{"compound": "gas-phase dissociation BMe(NH3) → B(NH3) + CH3", "method": "B2GP-PLYP-D3(BJ)//ωB97X-D3(BJ)", "remark": "not checked against measurements", "bond dissociation energy at 0 K [eV]": 3.65}
{"compound": "dissociation of SnF(OH)₃ into Sn(OH)₃ and F in the gas phase", "method": "ωB97M-V//ωB97X-D3(BJ)", "remark": "not checked against measurements", "bond dissociation energy at 0 K [eV]": 4.80}
{"compound": "dissociation of CFI into CF and I in the gas phase", "method": "r2SCAN-D4//ωB97X-D3(BJ)", "remark": "not checked against measurements", "bond dissociation energy at 0 K [eV]": 2.10}
{"compound": "the gas-phase dissociation MoCl4(NMe2) → MoCl4 + NMe2", "method": "PBE0-D3(BJ)//ωB97X-D3(BJ)", "remark": "not checked against measurements", "bond dissociation energy at 0 K [eV]": 1.71}
{"compound": "dissociation of NbCl₅(AsH₃) into NbCl₄(AsH₃) and Cl in the gas phase", "method": "PBE0-D3(BJ)//ωB97X-D3(BJ)", "remark": "not checked against measurements", "bond dissociation energy at 0 K [eV]": 2.92}
{"compound": "dissociation of TaHF₄ into TaHF₃ and F in the gas phase", "method": "ωB97M-V//ωB97X-D3(BJ)", "remark": "not checked against measurements", "bond dissociation energy at 0 K [eV]": 6.01}
{"compound": "reaction Mo(NH₂)₂(g) → Mo(NH₂)(g) + NH₂(g)", "method": "PBE0-D3(BJ)//ωB97X-D3(BJ)", "remark": "not checked against measurements; a structure keeps a stray imaginary mode", "bond dissociation energy at 0 K [eV]": 3.53}
{"compound": "reaction BeI(g) → Be(g) + I(g)", "method": "r2SCAN-D4//ωB97X-D3(BJ)", "remark": "not checked against measurements", "bond dissociation energy at 0 K [eV]": 2.73}